Simulation summary

| Compound | Symmetry | System | Theory | Remark | Result |
|---|---|---|---|---|---|
| potassium niobium oxide | Amm2, no. 38 | (100) slab | the study of adsorption in HSE06 (starting from r2SCAN's structures) | - | ΔE_ads(OH) at the HSE06 level 1.50 eV |
| scheelite-type dysprosium niobate | - | (001) slab | the study of adsorption in HSE06 (starting from r2SCAN's structures) | - | ΔE_ads(OH) at the HSE06 level 1.79 eV |
| Cu3Ni5 | R-3m, no. 166 | (0001) slab | the study of adsorption in HSE06 (starting from r2SCAN's structures) | - | ΔE_ads(OH) at the HSE06 level -0.68 eV; DFT-HSE06 adsorption energy of atomic chlorine -1.59 eV; difference in adsorption energy (Cl minus OH) at the HSE06 level -0.908 eV |
| Y3Gd5O12 | C2/c, no. 15 | (111) slab, slab: large | the study of adsorption in HSE06 (starting from r2SCAN's structures) | - | ΔE_ads(OH) at the HSE06 level 0.94 eV |
| monoclinic aluminium niobate | - | (001) slab | the study of adsorption in HSE06 (starting from r2SCAN's structures) | - | ΔE_ads(OH) at the HSE06 level 1.97 eV |
| Ta2Zn3O8 | C2/c, no. 15 | (001) slab, slab: large | the study of adsorption in HSE06 (starting from r2SCAN's structures) | - | ΔE_ads(OH) at the HSE06 level 1.84 eV |
| geikielite (magnesium metatitanate) | - | (01-12) slab | the study of adsorption in HSE06 (starting from r2SCAN's structures) | - | ΔE_ads(OH) at the HSE06 level 1.54 eV |
| monoclinic indium germanate | - | (110) slab | the study of adsorption in HSE06 (starting from r2SCAN's structures) | - | ΔE_ads(OH) at the HSE06 level 2.06 eV |
| ZnGd2BaO5 | Pnma, no. 62 | (011) slab | the study of adsorption in HSE06 (starting from r2SCAN's structures) | - | ΔE_ads(OH) at the HSE06 level 0.54 eV |
| Ni5Co3 | P2/m, no. 10 | (012) slab | the study of adsorption in HSE06 (starting from r2SCAN's structures) | - | ΔE_ads(OH) at the HSE06 level -0.77 eV; DFT-HSE06 adsorption energy of atomic chlorine -1.68 eV; difference in adsorption energy (Cl minus OH) at the HSE06 level -0.915 eV |
| Pd3Ni5 | P4/mmm, no. 123 | (001) slab | the study of adsorption in HSE06 (starting from r2SCAN's structures) | on one of two sides that nearly tie | ΔE_ads(OH) at the HSE06 level 0.77 eV; DFT-HSE06 adsorption energy of atomic chlorine -0.80 eV; difference in adsorption energy (Cl minus OH) at the HSE06 level -1.567 eV |
| zincospiroffite (Zn2Te3O8) | - | (001) slab | the study of adsorption in HSE06 (starting from r2SCAN's structures) | - | ΔE_ads(OH) at the HSE06 level 2.18 eV |
| high-temperature clinoenstatite (MgSiO3) | C2/c | (110) surface | the study of adsorption in HSE06 (starting from r2SCAN's structures) | - | ΔE_ads(OH) at the HSE06 level 1.84 eV |
| Nb3InO9 | C2/c, no. 15 | (100) slab | the study of adsorption in HSE06 (starting from r2SCAN's structures) | - | ΔE_ads(OH) at the HSE06 level 1.01 eV |
| gallium tantalate | C2/m, no. 12 | (001) slab | the study of adsorption in HSE06 (starting from r2SCAN's structures) | - | ΔE_ads(OH) at the HSE06 level 2.08 eV |
| CdRe2Ti3 | P4/mmm, no. 123 | (001) slab | the study of adsorption in HSE06 (starting from r2SCAN's structures) | - | ΔE_ads(OH) at the HSE06 level -1.50 eV; DFT-HSE06 adsorption energy of atomic chlorine -2.11 eV; difference in adsorption energy (Cl minus OH) at the HSE06 level -0.614 eV |
| KNaGdNbO5 | P4/nmm | (111) surface | the study of adsorption in HSE06 (starting from r2SCAN's structures) | - | ΔE_ads(OH) at the HSE06 level 1.18 eV |
| Mo3Dy2O12 | P-42_1m, no. 113 | (001) slab, slab: large | the study of adsorption in HSE06 (starting from r2SCAN's structures) | - | ΔE_ads(OH) at the HSE06 level 2.27 eV |
| V2Lu2O7 | C2/m, no. 12 | (001) slab, slab: large | the study of adsorption in HSE06 (starting from r2SCAN's structures) | - | ΔE_ads(OH) at the HSE06 level -1.37 eV |
| Ca5V3O13 | P63/m | (10-11) surface | the study of adsorption in HSE06 (starting from r2SCAN's structures) | - | ΔE_ads(OH) at the HSE06 level 0.39 eV |